ωB97X-D3(BJ) predicts that the transition state of the gas-phase protolysis Pt(NH2)F5 + NH3 → Pt(NH2)2F4 + HF (triplet path) has a Pt-F distance (breaking bond) of 2.74 Å, a Pt-F Mayer bond order (breaking bond) of 0.15, a H-N distance (breaking bond) of 1.71 Å, a H-N Mayer bond order (breaking bond) of 0.09, a Pt-N distance (forming bond) of 2.62 Å and a Pt-N Mayer bond order (forming bond) of 0.17.